Calculations on ErScNi in Pnma, orthorhombic with r2SCAN yield a shear modulus of 22 GPa and a Young's modulus of 59 GPa.